According to DFT (PBEsol), the band of the skeletal bend at CH bonded to two C and Mg (the lower in wavenumber of 2 such; 2 modes per cell) at the reacting site after the step O-SiMe3* + MgCp2 → O-Mg(C5H5)* + Si(C5H5)Me3 (earlier: SiMe3(NMe2) binds at O-H and loses NMe2 as HNMe2) on Q³ α-cristobalite SiO2(101) surface (4.9 SiOH nm⁻²) (cell area 1.6 nm²) (remark: such values missed their lab check in r2SCAN+rVV10; the product may have lower forms) has an intensity-weighted mean harmonic frequency of 629 cm-1.